Simulation summary

With r²SCAN ΔSCF on r²SCAN+rVV10 geometries, we obtain for a surface Hf atom (bonded to 3 O and 5 F, and to N of the adsorbate; 1.6 Å below the adsorbate-free surface's top heavy atom) beside intact adsorbed Hf(NMe2)4 on fluorinated monoclinic HfO2(-111) with a surface F density of 18.3 × 10¹⁴ cm⁻² (coverage = 0.76/nm2) (remark: its lab check passed, but had no case like this; the surface is metastable, as it has a lower form; a bond of the surface opens; less sure for a transition metal in a compound) a core-level Hf 4f7/2 binding-energy shift (relative to the substrate's own line) of 1.30 eV, an initial-state part of the Hf 4f7/2 shift (relative to the substrate's own line) of 1.36 eV and a final-state (screening) part of the Hf 4f7/2 shift (relative to the substrate's own line) of -0.06 eV.